Calculated properties

beta-trisilicon tetranitride, osmium-for-silicon substitution, charge +1, spin 1/2, about Cs symmetry, nucleus: N with 2 Si at 1.74 to 1.76 Å and 1 Os at 1.84 Å, 1.84 Å from the atom with the most spin
functional: HSE06
isotropic hyperfine parameter A_iso of ¹⁴N: -1.64 MHz
axial part b of the ¹⁴N hyperfine interaction (A∥ = a_iso + 2b): 0.73 MHz
¹⁴N nuclear quadrupole coupling constant: 1.28 MHz
ηQ: 0.27
Voronoi spin population of the atom: 0.007 electrons
PAW-sphere s spin population of the atom: -0.001 electrons

wurtzite aluminium nitride, beryllium-zinc pair (Be_{Al}–Zn_{Al}), charge -1, spin 1/2, about Cs symmetry, nucleus: N with 3 Al at 1.85 to 1.86 Å and 1 Zn at 1.96 Å, 3.32 Å from the atom with the most spin
functional: PBEsol on HSE06 geometries
isotropic hyperfine parameter A_iso of ¹⁴N: 0.85 MHz
axial part b of the ¹⁴N hyperfine interaction (A∥ = a_iso + 2b): 2.31 MHz
¹⁴N nuclear quadrupole coupling constant: 0.91 MHz
Voronoi spin population of the atom: 0.044 electrons

hafnium zirconate (Pc), aluminum-nitrogen pair (Al_{Zr}–N_{O}), polar orthorhombic phase, Hf and Zr in alternate (001) planes, charge +1, spin 1/2, on the O site with 1 Hf and 2 Zr at a mean 2.11 Å, about C1 symmetry, nucleus: N with 1 O at 1.41 Å, 1 Al at 1.93 Å and 1 Hf at 2.34 Å, part of the defect and with the most spin
functional: DD-PBE0 on HSE06 geometries
isotropic hyperfine parameter A_iso of ¹⁴N: 30.9 MHz
axial part b of the ¹⁴N hyperfine interaction (A∥ = a_iso + 2b): 41.9 MHz
¹⁴N nuclear quadrupole coupling constant: -6.68 MHz
Voronoi spin population of the atom: 0.807 electrons

hexagonal boron nitride, silicon-vacancy pair (Si_{B}–Vac_{N}), at the measured lattice, charge +1, spin 1/2, about C2 symmetry, nucleus: N with 2 B at 1.44 to 1.47 Å and 1 Si at 1.71 Å, 2.83 Å from the atom with the most spin, mean of 2 alike
functional: HSE06
isotropic hyperfine parameter A_iso of ¹⁴N: 5.86 MHz
axial part b of the ¹⁴N hyperfine interaction (A∥ = a_iso + 2b): 1.51 MHz
¹⁴N nuclear quadrupole coupling constant: 0.64 MHz
ηQ: 0.42
Voronoi spin population of the atom: 0.023 electrons
PAW-sphere s spin population of the atom: 0.002 electrons

β-gallium sesquioxide, magnesium-nitrogen pair (Mg_{Ga}–N_{O}), charge +3, spin 1/2, on the O site with 3 Ga at a mean 1.91 Å and the Ga site with 6 O at a mean 2.00 Å, about C1 symmetry, nucleus: N with 2 O at 1.34 Å and 1 Ga at 2.17 Å, part of the defect and with the most spin
functional: PBEsol on HSE06 geometries
isotropic hyperfine parameter A_iso of ¹⁴N: 27.9 MHz
axial part b of the ¹⁴N hyperfine interaction (A∥ = a_iso + 2b): 33.5 MHz
¹⁴N nuclear quadrupole coupling constant: 4.40 MHz
Voronoi spin population of the atom: 0.567 electrons

wurtzite gallium mononitride, rhodium-for-gallium substitution, charge 0, spin 1, about C3v symmetry, nucleus: N with 3 Ga at 1.96 Å and 1 Rh at 1.99 Å, 1.99 Å from the atom with the most spin
functional: PBEsol on HSE06 geometries
isotropic hyperfine parameter A_iso of ¹⁴N: -0.55 MHz
axial part b of the ¹⁴N hyperfine interaction (A∥ = a_iso + 2b): -0.87 MHz
¹⁴N nuclear quadrupole coupling constant: 2.07 MHz
Voronoi spin population of the atom: 0.036 electrons

cassiterite (tin(IV) oxide), nitrogen-nitrogen pair (N_{O}–N_{O}), charge -1, spin 1/2, about Cs symmetry, nucleus: N with 3 Sn at 2.01 to 2.02 Å, part of the defect, 3.32 Å from the atom with the most spin
functional: r²SCAN on HSE06 geometries
remark: in a test radical the isotropic part was over 25% off the all-electron value
isotropic hyperfine parameter A_iso of ¹⁴N: 6.26 MHz
axial part b of the ¹⁴N hyperfine interaction (A∥ = a_iso + 2b): 4.46 MHz

m-hafnium(IV) oxide, indium-nitrogen pair (In_{Hf}–N_{O}), charge +3, spin 1/2, on the O site with 3 Hf at a mean 2.08 Å, about C1 symmetry, nucleus: N with 2 O at 1.34 to 1.37 Å and 2 Hf at 2.43 to 2.58 Å, part of the defect and with the most spin
functional: r²SCAN on HSE06 geometries
remark: in a test radical the isotropic part was over 25% off the all-electron value
isotropic hyperfine parameter A_iso of ¹⁴N: 58.1 MHz
axial part b of the ¹⁴N hyperfine interaction (A∥ = a_iso + 2b): 40.9 MHz